Q: What does optB88-vdW//rev-vdW-DF2 give for the reaction Rh(MeCp)(chd)* + O* → Rh(cyclo[C(CH2)CHCHCHCH])(chd)* + OH* on Rh(211) (chd: 1,3-cyclohexadiene) (remark: the same calculation in rev-vdW-DF2 missed its lab check)?
A: The activation barrier from the separately adsorbed reactants is 1.00 eV.

Task: estimate the r²SCAN+rVV10//rev-vdW-DF2 result for the step in which adsorbed CH$_{2}$CCH and adsorbed O react to give adsorbed CHCCH and adsorbed OH on Ru(10$\bar{1}$1) (remark: the same calculation in rev-vdW-DF2 missed its lab check).
Answer: activation barrier from the separately adsorbed reactants 1.53 eV

Task: estimate the RPBE//rev-vdW-DF2 result for the reaction AlH3* + CuCl* → AlH3Cl* + Cu* on Cu(111) (remark: a lower path, on which other bonds change too, may exist; further bonds break past the saddle).
Answer: activation barrier from the separately adsorbed reactants 0.32 eV

Q: What does optB88-vdW//rev-vdW-DF2 give for the reaction MoCp(CO)2(NO)* + H* → Mo(CO)2(NO)* + CpH* on Mo(321) (remark: the same calculation in rev-vdW-DF2 missed its lab check; only an estimate, as no saddle converged; further bonds break past the saddle)?
A: The activation barrier from the separately adsorbed reactants is 1.50 eV.

Task: estimate the rev-vdW-DF2 result for NH$_{3}$_ads + O_ads → NH$_{2}$_ads + OH_ads on the Si termination of hexagonal MoSi$_{2}$(10$\bar{1}$1) (remark: this method missed its lab check; a lower minimum lies just before the saddle).
Answer: activation barrier from the separately adsorbed reactants 0.00 eV

Q: What does rev-vdW-DF2 give for the surface reaction between IrCl3* and BH2* giving IrCl2* and BH2Cl* on iridium (111) (remark: this method missed its lab check; only an estimate, as no saddle converged; further bonds break past the saddle)?
A: The activation barrier from the separately adsorbed reactants is 0.50 eV.

Task: estimate the optB88-vdW//rev-vdW-DF2 result for the reaction CH3CH(CH3)O* + N2H4* → CH3CH(CH3)OH* + NH2NH* on N/Ti-terminated TiN(100) (remark: the same calculation in rev-vdW-DF2 missed its lab check; a lower minimum lies just before the saddle; the top lies below the separated reactants or products).
Answer: activation barrier from the separately adsorbed reactants 0.43 eV